Simulation summary

Crystal  Symmetry  System  Theory  Remark  Result
Cu$_2$InBSe$_4$  Aem2  -  PBEsol  doubtful: it relaxed to a cell whose proportions differ from the given one's by over 8%  R(589 nm) 30.56 %; refractive index at a wavelength of 589 nm 3.027; k (589 nm) 1.105; refractive index at a wavelength of 193 nm 1.876; k (193 nm) 2.045
CoNiAl$_2$  I4/mmm  -  TASK  -  R(589 nm) 45.06 %; refractive index at a wavelength of 589 nm 2.059; k (589 nm) 2.374; refractive index at a wavelength of 193 nm 2.080; k (193 nm) 1.820
Mo$_2$Al$_3$  I4/mmm  at 3 GPa  PBEsol  -  R(589 nm) 56.23 %; refractive index at a wavelength of 589 nm 3.038; k (589 nm) 3.385; refractive index at a wavelength of 193 nm 1.904; k (193 nm) 3.019
RbCd$_4$Bi$_3$  P4/mmm  -  PBEsol  -  R(589 nm) 54.40 %; refractive index at a wavelength of 589 nm 3.710; k (589 nm) 3.219; refractive index at a wavelength of 193 nm 0.502; k (193 nm) 1.663
B11 TiAu  -  -3% biaxial strain in the (110) plane  r²SCAN+rVV10  -  R(589 nm) 53.90 %; refractive index at a wavelength of 589 nm 3.667; k (589 nm) 3.168; refractive index at a wavelength of 193 nm 1.524; k (193 nm) 2.524
LaZn2GeC  Cmcm  -  r2SCAN  -  R(589 nm) 43.93 %; refractive index at a wavelength of 589 nm 3.074; k (589 nm) 2.309; refractive index at a wavelength of 193 nm 1.278; k (193 nm) 2.062
trirutile Ta$_2$VO$_6$  -  +3% biaxial strain in the (001) plane  PBEsol  not the ground state  R(589 nm) 11.81 %; refractive index at a wavelength of 589 nm 1.753; refractive index at a wavelength of 193 nm 1.972
HfZr$_2$PtAu$_2$Al$_3$  Amm2  -1.5% biaxial strain in the (001) plane  r2SCAN  -  R(589 nm) 51.36 %; refractive index at a wavelength of 589 nm 3.530; k (589 nm) 2.917; refractive index at a wavelength of 193 nm 1.919; k (193 nm) 2.112
Fe$_4$Rh$_5$Zn  P4/mmm  -  r2SCAN  -  R(589 nm) 58.35 %; refractive index at a wavelength of 589 nm 4.093; k (589 nm) 3.656; refractive index at a wavelength of 193 nm 1.178; k (193 nm) 1.755
Ti$_4$N$_3$  I4/mmm  at 10 GPa  r2SCAN  -  R(589 nm) 56.59 %; refractive index at a wavelength of 589 nm 2.491; k (589 nm) 3.281; refractive index at a wavelength of 193 nm 2.062; k (193 nm) 1.712
Hf$_6$PtAl$_2$  P$\bar{6}$2m  +1.6% uniaxial strain along [1-100]  MVS  -  R(589 nm) 48.26 %; refractive index at a wavelength of 589 nm 3.565; k (589 nm) 2.593; refractive index at a wavelength of 193 nm 1.653; k (193 nm) 1.928
MoCo$_3$Pt$_4$  I4/mmm  -  r2SCAN  -  R(589 nm) 67.84 %; refractive index at a wavelength of 589 nm 4.441; k (589 nm) 5.063; refractive index at a wavelength of 193 nm 1.183; k (193 nm) 1.958